Calculated properties

Within r²SCAN, tetragonal nickel indium telluride NiIn2Te4 [I4/m] is found to have an atomic volume of 33 Å³/atom. Within r²SCAN, NiPtGe [Pnma] is found to have a volumetric mass density of 13.33 g cm⁻³, an energy above the convex hull of competing phases of 30 meV per atom, a cohesive energy of the solid of 5.08 eV atom⁻¹ and a total density of states (TDOS) at E_F of 0.17 per eV per atom. Within r²SCAN, orthorhombic nickel thorium telluride NiThTe3 [Cmcm] is found to have an atomic volume of 27 Å³/atom. LuRe2 [P63/mmc] was studied in r²SCAN, where its atomic volume equals 18 Å³/atom.